Simulation summary

compound, symmetry, system, method, result
NbS₄Se₂Sn₂, "C2/m, No. 12", "(001)-plane biaxial strain: +1.5%, cell clamped out of plane", HSE06+D3(BJ), calculated energy band gap 0.00 eV
AlLiNiSc, "F-43m, No. 216", -, RPA@r²SCAN, formation energy per atom -0.43 eV atom⁻¹
Br₆K₃Sb, "Fm-3m, No. 225", -, revTPSS, formation energy per atom -1.35 eV atom⁻¹
Au₂SbTl, "P4/mmm, No. 123", -, HSE, N(E) within ~0.2 eV of EF 0.363 states/eV per atom; ⟨vF⟩ 11.00 10⁵ m/s